zirconium oxide (ZrO₂) (P2₁/m, #11) by HSE06 hybrid DFT → calculated band gap 5.72 eV [observed: ZrO2 (phase not stated): band gap 5.8 eV (indirect)]
Y-Hf-Pd compound YHfPd₆ (P6₃/mmc, #194), (101̄0)-oriented surface by r2SCAN meta-GGA → surface energy 1.77 J/m²
sodium molybdate (Na₂MoO₄) (Fd3̄m, #227) by r2SCAN+U → shear modulus 33 GPa, Young's modulus 85 GPa
Pd7B4 (C2/c), (111) surface by r2SCAN meta-GGA → surface energy 1.52 J/m²
HfTiV₄Mo₂O₂₀ (P1, #1) by r2SCAN meta-GGA → energy of formation -2.60 eV per atom
Ta5W17Ge2 (P4mm) by r2SCAN meta-GGA → energy of formation 0.02 eV per atom
YZr₁₅O₁₂N₁₃ (R3, #146) by r2SCAN meta-GGA → bulk modulus 198 GPa
Ti₁₈Al₅Sb₆N₉ (Cm, #8) by r2SCAN meta-GGA → volume 15.1 Å³ per atom
wurtzite BeS (P63mc), (10-10) surface by r2SCAN+rVV10 → ionization potential 6.62 eV
Nd2Pt2O7 (Fd-3m) by r2SCAN meta-GGA → energy of formation -2.13 eV per atom
Pb₂YSbO₆ (P2₁/c, #14) by r2SCAN meta-GGA → net moment 0.00 μB per atom
ScW₂B₃ (scandium tungsten boride) (Cmcm, #63), (113)-oriented surface by r2SCAN meta-GGA → work function 4.23 eV
La₂CrRuO₆ (lanthanum chromium ruthenium oxide) (P2₁/c, #14) by r2SCAN meta-GGA → density 7.18 g/cm³, energy above competing phases 37 meV/atom, cohesive energy 6.24 eV/atom
CaPtIn2 (Cmcm), (130) surface by r2SCAN meta-GGA → surface energy 0.87 J/m²
CaY₆Mn₅O₁₈ (calcium yttrium manganese oxide) (P2₁, #4) by r2SCAN+U → volume 11.6 Å³ per atom
CrTiN2 (R-3m) by r2SCAN meta-GGA → density 5.78 g/cm³, energy above competing phases 30 meV/atom, cohesive energy 5.81 eV/atom, states at Fermi level 0.25 per eV per atom